DFT results

We ran HSE03 on W3Pd2 [#139] (keeping the Nb3Pd2 lattice) (remark: doubtful: the k-mesh, or the interpolation on it, may be too coarse) and found that its density of states within about 0.2 eV of the Fermi energy is 0.638 states/eV per atom.

When D019 WIr3 [P63/mmc] (-1.6% biaxial strain in the (11-20) plane) is calculated with MS2, the density of states within about 0.2 eV of the Fermi energy is 0.518 states/eV per atom.

We ran PBEsol on Mg2Y3Sn [#164] and found that its density of states within about 0.2 eV of the Fermi energy is 0.746 states/eV per atom, its shear modulus (VRH average) is 28.59 GPa, its VRH Young's modulus is 72.96 GPa, its C11 is 111.6 GPa, its C12 is 34.28 GPa and its C13 is 18.51 GPa.

We ran LDA on Mg2InN [#166] and found that its density of states within about 0.2 eV of the Fermi energy is 0.237 states/eV per atom, its average electron speed at the Fermi level is 6.680 10⁵ m/s, its shear modulus (VRH average) is 37.40 GPa, its VRH Young's modulus is 95.34 GPa, its C11 is 186.0 GPa and its C12 is 50.07 GPa.

We ran LDA on Ba2PtCu [#160] (under biaxial strain of -0.75% in the (0001) plane) and found that its density of states within about 0.2 eV of the Fermi energy is 0.960 states/eV per atom, its average electron speed at the Fermi level is 2.836 10⁵ m/s, its strain energy E_s is 1.014 meV/atom and its average in-plane stress (tensile positive) is -0.621 GPa.

We ran SCAN on PdPt2BiTe [#11] (remark: doubtful: the cells may differ in a second way, such as a distortion that only some of them made, so their differences needn't come from the stated change) and found that its density of states within about 0.2 eV of the Fermi energy is 0.506 states/eV per atom.

We ran HSE06 on CoNiGe2Si2 [#160] and found that its density of states within about 0.2 eV of the Fermi energy is 0.150 states/eV per atom.

When CaCrS2 [#129] is calculated with PBEsol, the density of states within about 0.2 eV of the Fermi energy is 0.318 states/eV per atom, the near-E_F spin polarization is -7.82 %, the highest spin magnetic moment among all atomic sites is 3.063 Bohr magnetons, the MAE per atom (> 0 for easy axis) is 0.040 meV/atom, the magnetocrystalline anisotropy energy density (positive for an easy axis) is 0.315 MJ/m³ and the orbital moment of the most magnetic element is -0.023 Bohr magnetons.

When Sr2Ni2As2N [#12] (uniaxial strain ε = +2% along [001]) is calculated with r²SCAN+rVV10, the density of states within about 0.2 eV of the Fermi energy is 0.589 states/eV per atom.

When Ta4InGa [C2/m] is calculated with TM (remark: doubtful: the average over energy may be far from the value at the Fermi level itself, and can even change the other way), the density of states within about 0.2 eV of the Fermi energy is 0.814 states/eV per atom.

We ran optB88-vdW on Ti2AlC MAX phase and found that its density of states within about 0.2 eV of the Fermi energy is 0.357 states/eV per atom.

We ran r²SCAN+rVV10 on Mo2Al3 [#139] (remark: doubtful) and found that its density of states within about 0.2 eV of the Fermi energy is 0.459 states/eV per atom.

We ran WC on SrCuS2 [Cmcm] and found that its density of states within about 0.2 eV of the Fermi energy is 0.147 states/eV per atom.

When RhPdIn2 [#225] is calculated with PBEsol, the density of states within about 0.2 eV of the Fermi energy is 0.521 states/eV per atom, the average electron speed at the Fermi level is 6.618 10⁵ m/s, the shear modulus (VRH average) is 28.27 GPa, the VRH Young's modulus is 79.99 GPa, the E − E(P4/mmm, form 1) is 4.81 meV/atom and the Poisson's ratio (Voigt–Reuss–Hill average) is 0.415.

When Ta3Sb4 [#139] is calculated with vdW-DF3-opt1, the density of states within about 0.2 eV of the Fermi energy is 0.460 states/eV per atom.

When fcc iron [#225] (uniaxial strain ε = -1.5% along [110]) is calculated with MS-B86bl, the density of states within about 0.2 eV of the Fermi energy is 0.906 states/eV per atom, the average electron speed at the Fermi level is 4.126 10⁵ m/s, the near-E_F spin polarization is -52.44 %, the highest spin magnetic moment among all atomic sites is 2.650 Bohr magnetons, the strain energy E_s is -32.48 meV/atom and the uniaxial stress (tension positive) is 9.332 GPa. Experiment gives unstrained Fe (γ (fcc), Fm-3m) an ordered moment of 0.7 μB (for Fe, approximate, metastable γ-Fe at low temperature).

When niobium monosulfide [#187] (+1.5% strain along the [1-100] axis, no transverse cell relaxation) is calculated with r²SCAN+D3(BJ), the density of states within about 0.2 eV of the Fermi energy is 0.599 states/eV per atom, the average electron speed at the Fermi level is 5.759 10⁵ m/s, the strain energy E_s is 3.389 meV/atom and the uniaxial stress (tension positive) is 4.479 GPa.

When Pd3Co2AgIn2 [#160] is calculated with PBEsol, the density of states within about 0.2 eV of the Fermi energy is 1.515 states/eV per atom, the near-E_F spin polarization is -76.03 % and the highest spin magnetic moment among all atomic sites is 1.722 Bohr magnetons.

We ran HSE06 on Pt2AgAuGa4 [#6] (under biaxial strain of +2% in the (010) plane, other dimensions fixed) and found that its density of states within about 0.2 eV of the Fermi energy is 0.218 states/eV per atom and its average in-plane stress (tensile positive) is 4.757 GPa.

When Y3Fe2Au [#123] (keeping the Y3Ru2Au lattice) is calculated with HSE06, the density of states within about 0.2 eV of the Fermi energy is 0.518 states/eV per atom, the near-E_F spin polarization is -1.15 % and the highest spin magnetic moment among all atomic sites is 3.244 Bohr magnetons.

When FeB2 [P6/mmm] is calculated with PBEsol, the density of states within about 0.2 eV of the Fermi energy is 0.647 states/eV per atom, the average electron speed at the Fermi level is 3.370 10⁵ m/s, the near-E_F spin polarization is -46.70 % and the highest spin magnetic moment among all atomic sites is 0.576 Bohr magnetons.

When AgGaSTe [#156] is calculated with r²SCAN+rVV10, the density of states within about 0.2 eV of the Fermi energy is 0.598 states/eV per atom.

When MoMn2B4 [#71] is calculated with r²SCAN, the density of states within about 0.2 eV of the Fermi energy is 0.322 states/eV per atom, the near-E_F spin polarization is -20.32 % and the highest spin magnetic moment among all atomic sites is 2.368 Bohr magnetons.

We ran HSE06 on Ti3FeS6 [#148] and found that its density of states within about 0.2 eV of the Fermi energy is 0.264 states/eV per atom.